DFT results

Task: estimate the HSE06 on r²SCAN geometries result for an O atom (bonded to 1 In, 1 Ga and 1 Zn; 3.08 Å from the defect) at an O vacancy holding one H (charge -1; as H on metal; the missing O was bonded to 2 In, 1 Ga and 1 Zn; nearest metals In at 1.6 Å, In at 2.0 Å, Zn at 2.2 Å, Ga at 3.3 Å and Ga at 3.4 Å) in amorphous InGaZnO4 (remark: such values missed their lab check; a learned potential made the glass; metals trap two of the electrons, and in HSE06 such forms are almost never as stable as charge +1).
Answer: quadrupole coupling C_Q of ¹⁷O 4.96 MHz